We ran DD-RSH-CAM with spin-orbit coupling on NaBi3S5 [C2/c] and found that its calculated excess of the least direct gap over the band gap by DD-RSH-CAM is 0.12 eV. We ran DD-RSH-CAM with spin-orbit coupling on scandium orthoniobate (ScNbO₄) [No. 18] and found that its calculated excess of the least direct gap over the band gap by DD-RSH-CAM is 0.00 eV. When ZrNbO3N [P-1] is calculated with DD-RSH-CAM with spin-orbit coupling, the calculated excess of the least direct gap over the band gap by DD-RSH-CAM is 0.21 eV. When HgCdO2 [C2/m] is calculated with DD-RSH-CAM with spin-orbit coupling, the calculated excess of the least direct gap over the band gap by DD-RSH-CAM is 0.04 eV. When ordered Hg₀.₄Zn₀.₆S [No. 5] is calculated with DD-RSH-CAM with spin-orbit coupling, the calculated excess of the least direct gap over the band gap by DD-RSH-CAM is 0.00 eV. When Al₂LiAsS₂ [No. 119] is calculated with DD-RSH-CAM with spin-orbit coupling, the calculated excess of the least direct gap over the band gap by DD-RSH-CAM is 0.00 eV. When Cu2ZnSiSe4 [I-4] is calculated with DD-RSH-CAM with spin-orbit coupling, the calculated excess of the least direct gap over the band gap by DD-RSH-CAM is 0.00 eV. We ran DD-RSH-CAM with spin-orbit coupling on Zn2HfTiN4 [Pm] and found that its calculated excess of the least direct gap over the band gap by DD-RSH-CAM is 0.09 eV. We ran DD-RSH-CAM with spin-orbit coupling on SnAlPO₆ [No. 149] and found that its calculated excess of the least direct gap over the band gap by DD-RSH-CAM is 0.09 eV. We ran DD-RSH-CAM on aluminium orthoborate (AlBO₃) [No. 12] and found that its calculated excess of the least direct gap over the band gap by DD-RSH-CAM is 0.00 eV. When BeZrN2 [P3m1] is calculated with DD-RSH-CAM with spin-orbit coupling, the calculated excess of the least direct gap over the band gap by DD-RSH-CAM is 0.68 eV. We ran DD-RSH-CAM with spin-orbit coupling on InGeSiP [No. 26] and found that its calculated excess of the least direct gap over the band gap by DD-RSH-CAM is 0.00 eV. When AlIn₂Cu₃O₆ [No. 12] is calculated with DD-RSH-CAM with spin-orbit coupling, the calculated excess of the least direct gap over the band gap by DD-RSH-CAM is 0.06 eV. When 2H-molybdenum(IV) sulfide [No. 194] is calculated with DD-RSH-CAM with spin-orbit coupling, the calculated excess of the least direct gap over the band gap by DD-RSH-CAM is 0.55 eV. We ran DD-RSH-CAM with spin-orbit coupling on PtCaO₂ [No. 12] and found that its calculated excess of the least direct gap over the band gap by DD-RSH-CAM is 0.71 eV. We ran DD-RSH-CAM with spin-orbit coupling on diantimony pentasulfide (Sb₂S₅) [No. 40] and found that its calculated excess of the least direct gap over the band gap by DD-RSH-CAM is 0.09 eV.